Simulation summary

LaAl47Si16 in I4/mmm / DFT (r2SCAN) / formation energy: 0.15 eV/atom
Ag2ZnF4 in Pbca / DFT (r2SCAN) / formation energy: -1.76 eV/atom
Sr15HgSn8O32 in Pm / r²SCANh / formation energy: -2.52 eV/atom
MgPt3TlSb in P63/mmc / r²SCAN+rVV10 / formation energy: -0.44 eV/atom
Ba2CaHfH2O4 in P4/mbm / DFT (r2SCAN) / formation energy: -2.62 eV/atom
CsSiF5 in C2 / r²SCAN+rVV10 / formation energy: -3.40 eV/atom
NdMo6As2Te6 in R-3 / DFT (r2SCAN) / formation energy: -0.45 eV/atom
LuHf2TaC4 in R-3m / DFT (r2SCAN) / formation energy: -0.86 eV/atom
Cu3Ta7O19 in P63/m / DFT (r2SCAN) / formation energy: -2.67 eV/atom
BaWS4 in P21/c / DFT (r2SCAN) / formation energy: -1.27 eV/atom
LuWN3 in C2/c / DFT (r2SCAN) / formation energy: -1.18 eV/atom
Hf2Ta4Os2Rh5Sb5Te2 in C2 / DFT (r2SCAN) / formation energy: -0.60 eV/atom
Tl2TiO5 in Pnma / r²SCAN+rVV10 / formation energy: -1.74 eV/atom
Hg4TeSe2S in I-42m / r²SCAN+rVV10 / formation energy: -0.20 eV/atom
Ga28As6P21N in R3 / r²SCANh / formation energy: -0.51 eV/atom
Zn3BeS4 in I-42m / HSEsol / formation energy: -1.03 eV/atom
PdO2 in Pbcn / DFT (r2SCAN) / formation energy: -0.43 eV/atom
NaLiAl2Te4 in Pc / DFT (r2SCAN) / formation energy: -0.83 eV/atom
RbBa23Co7O36(NO4) in Pm / r²SCAN+U / formation energy: -2.32 eV/atom
Hf5Sb4 in P63/mcm / DFT (r2SCAN) / formation energy: -0.50 eV/atom
Mn3AlC in Cmcm / DFT (r2SCAN) / formation energy: -0.19 eV/atom
Ag7Zn16In2Al7Te32 in Cm, no spin / HSEsol / formation energy: -0.49 eV/atom
CdGa32Al3N36 in P3 / DFT (r2SCAN) / formation energy: -0.68 eV/atom
InSbO4 in I41md / DFT (r2SCAN) / formation energy: -1.68 eV/atom
Ti2TaNbC4 in I-4m2 / DFT (PBEsol) / formation energy: -0.83 eV/atom
KPtSn in Pnma / DFT (r2SCAN) / formation energy: -0.43 eV/atom
Li31Cu(CN2)16 in I-42m / DFT (r2SCAN) / formation energy: -0.73 eV/atom
Ag14AlSn in Amm2 / DFT (r2SCAN) / formation energy: 0.02 eV/atom
ZnTaAsO6 in P312 / DFT (r2SCAN) / formation energy: -1.99 eV/atom
Ca2BeN2 in I4/mmm / DFT (r2SCAN) / formation energy: -1.15 eV/atom
Li3Nb2VO6 in Cmcm / DFT (r2SCAN) / formation energy: -2.60 eV/atom
AgVO2(OH)2 in C2/c / r²SCAN+rVV10 / formation energy: -1.49 eV/atom